| compound | symmetry | theory | result |
|---|---|---|---|
| tetragonal RuHf<sub>2</sub>Ta<sub>2</sub> | I4/mmm, #139 | LDA | density of states N(E) averaged over approximately E<sub>F</sub> ± 0.2 eV 1.106 states/eV per atom |
| Cd2PbS3 | P63mc | HSE06 | heat of formation -0.63 eV atom⁻¹ |